Simulation summary

An O atom (bonded to 2 In and 2 Zn; 3.85 Å from the defect) at an O vacancy (charge +2; the missing O was bonded to 2 In and 2 Zn; nearest metals Zn at 2.4 Å, In at 2.5 Å, Zn at 2.7 Å, In at 2.8 Å and Zn at 2.9 Å) in In-Zn-O in the amorphous phase (In:Zn at. ratio 1:1) was studied in HSE06 on r2SCAN geometries (remark: such values missed their lab check; a learned potential made the glass), where its ¹⁷O NMR quadrupolar coupling parameter C_Q equals -2.05 MHz.
Within LAK on r2SCAN geometries, an O atom (bonded to 1 Ga and 2 Zn; 3.95 Å from the defect) at interstitial H (charge +1; as a hydroxyl; nearest metals Zn at 2.2 Å, Ga at 2.5 Å, Zn at 2.5 Å, Zn at 2.9 Å and Ga at 3.0 Å) in Ga-Zn-O in the amorphous phase (Ga:Zn at. ratio 1:2) (remark: such values missed their lab check; a learned potential made the glass) is found to have a ¹⁷O NMR quadrupolar coupling parameter C_Q of 5.12 MHz.